First-principles data

Co4Pd(010) slab (Immm), 7.1 Å film | EAM (force field) | surface energy γ: 1.98 J/m^2
Y2Hf2O7 (yttrium hafnate) (C2/m) | PBEsol | average ε_∞: 3.674 | zero-frequency electronic refractive index (directional average): 1.917
Mo2Se3Te5V2 (Pm), 2D sheet, 2 layers | PBE+D3(BJ) | density of electronic states g(E) within roughly 0.2 eV on either side of the Fermi level: 0.500 states/eV per atom
Co3Fe6Ni2Pd (Cmmm), neutral Pd-on-Fe antisite defect (next to 4 Co, 4 Fe, 2 Ni and 2 Pd), 24-atom cell | PBEsol | density of electronic states g(E) within roughly 0.4 eV on either side of the Fermi level: 1.015 states/eV per atom | spin polarization P close to the Fermi level: -38.45 % | total spin moment m_s of the cell: 41.48 Bohr magnetons | maximum site-projected spin moment: 2.706 Bohr magnetons
In (indium metal), thin film exposing the (111) face, about 10 Å thick, with Sr for the outermost In | PBEsol+D3 | E_vac − E_F: 2.41 eV
CoFe2MnNi2(001) slab (P2/m), 6.1 Å film | WC | density of electronic states g(E) within roughly 0.2 eV on either side of the Fermi level: 0.704 states/eV per atom | spin polarization P close to the Fermi level: -33.23 % | maximum site-projected spin moment: 3.267 Bohr magnetons
GaInPSb (Pmm2) | PBEsol0 (remark: doubtful: the run may have ended in a false, metastable or unconverged electronic or spin state) | computed band gap: 0.16 eV
N3V2Zr(10-10) slab (P-3m1), 10.4 Å film | PBE (remark: doubtful: it includes the strain energy of another functional's geometry) | surface energy γ: 1.81 J/m^2